[r2SCAN] V2RhGa [I4/mmm]: mean Bader charge on vanadium atoms = 0.54 e, mean Bader charge on rhodium atoms = -0.91 e, mean Bader charge on gallium atoms = -0.17 e
[r2SCAN] Cu2ZnAlSe4 [I-42m]: mean Bader charge on copper atoms = 0.48 e, mean Bader charge on zinc atoms = 0.81 e, mean Bader charge on aluminum atoms = 2.20 e, mean Bader charge on selenium atoms = -0.99 e